Q: What does transition-state theory on rev-vdW-DF2//r2SCAN+rVV10 give for the reaction [C5H8N]* + Ru(EtCp)2 → EtCp* + [C5H8N]Ru(EtCp)* (Ru(EtCp)2 = bis(ethylcyclopentadienyl)ruthenium) at a full inhibitor layer of pentanenitrile (bound by BuCN → C5H8N* + ½ H2; 2.8 per nm²), less one molecule per cell, on bare TiN(100) surface (A = 1.78 nm², P = 10 Pa) (remark: not checked against measurements; from a constrained structure, not a true saddle; its electronic state is in doubt; the constraint may raise the top; with estimated vibrations)?
A: The log10(k/s⁻¹) from the adsorbed state at 250 °C is -14.7.

Q: What does rev-vdW-DF2//r2SCAN+rVV10 give for HfCl4 adsorbed on a full inhibitor layer of octylphosphonic acid (bound by OctPO3H2 → PC8H18O3* + ½ H2; 5.4 per nm²), less one molecule per cell, on bare W(110) (1.48 nm² cell) (remark: not checked against measurements; the reference layer relaxed to a lower form)?
A: The energy of molecular adsorption, with negative values meaning bound is -0.35 eV.

Task: estimate the transition-state theory on r2SCAN+rVV10 result for the reaction Hf(OiPr)4 → Hf(OiPr)3* + OiPr* (Hf(OiPr)4 = tetraisopropoxohafnium) at a full inhibitor layer of acetic acid (bound by AcOH → C2H3O2* + ½ H2; 6.7 per nm²), less one molecule per cell, on clean copper (111) surface (A = 1.48 nm², P = 10 Pa) (remark: not checked against measurements; the inhibitors move aside, over an unknown barrier; the product can fall back, so it assumes a further step that takes 1 s; with estimated vibrations).
Answer: log10 of the site-normalised net rate (s⁻¹) at 150 °C, parallel reactions not considered -14.0, log10 of the site-normalised net rate (s⁻¹) at 250 °C, parallel reactions not considered -14.3 and log10 of the site-normalised net rate (s⁻¹) at 350 °C, parallel reactions not considered -14.5

Task: estimate the optB88-vdW//r2SCAN+rVV10 result for MoO2Cl2 adsorbed on a full inhibitor layer of bis(dimethylamino)dimethylsilane (bound by SiMe2(NMe2)2 + H* → SiC4H12N* + C2H7N; 1.7 per nm²) on amorphous HfO₂ film surface with an areal OH density of 6.7/nm² (1.19 nm² of surface per supercell) (remark: not checked against measurements; includes a rearrangement of the surface; one patch of a glass that a learned potential made).
Answer: energy of molecular adsorption, with negative values meaning bound -1.65 eV

Q: What does transition-state theory on rev-vdW-DF2//r2SCAN+rVV10 give for the reaction MoO2Cl2 → MoO2Cl* + Cl* at a full inhibitor layer of aniline (bound by aniline → C6H6N* + ½ H2; 3.3 per nm²), less one molecule per cell, on bare Ru(10-10) (0.92 nm² cell, gas at 10 Pa) (remark: not checked against measurements; from a constrained structure, not a true saddle; its electronic state is in doubt; r2SCAN+rVV10's magnetism here may be an artefact; the product can fall back, so it assumes a further step that takes 1 s; with estimated vibrations)?
A: The log10 of the site-normalised net rate (s⁻¹) at 250 °C, parallel reactions not considered is -4.3, the log10 of the site-normalised net rate (s⁻¹) at 400 °C, parallel reactions not considered is -3.3 and the log10 of the site-normalised net rate (s⁻¹) at 550 °C, parallel reactions not considered is -3.8.

Task: estimate the optB88-vdW//r2SCAN+rVV10 result for the reaction O-H* + Cu(dmap)2 → O-Cu(dmap)* + Hdmap (Cu(dmap)2 = bis(1-dimethylamino-2-propoxo)copper) at a full inhibitor layer of (dimethylamino)trimethylsilane (bound by SiMe3(NMe2) + H* → SiC3H9* + C2H7N; 0.7 per nm²) on methylated amorphous SiO₂ with 2.8 Si-CH₃/nm² and 1.4 OH/nm² (model of SiOCH) (1.45 nm² of surface per supercell) (remark: not checked against measurements; one patch of a glass that a learned potential made; the slab may have a lower form).
Answer: transition-state level, with the zero of energy at the separated reactants -0.60 eV, activation barrier relative to the adsorbed state 0.60 eV, TS energy on the inhibited surface relative to that on the uninhibited surface, each at its best site 0.63 eV, final-state energy with products adsorbed, relative to reactants at infinite separation -0.82 eV and ΔE, separated reactants → separated products 0.40 eV